crystal  symmetry  method  shear modulus μ [GPa]  Young's modulus E [GPa]
Sc₂MnLi₂O₅  C2/m  r2SCAN+U  84  209
Ti4Ta2Sn3C4  R3m  r2SCAN meta-GGA  107  262
TiHfCa₂O₆  P2₁/c  r2SCAN+U  104  261
Mn₆LiGe₆  P6/mmm  r2SCAN meta-GGA  82  202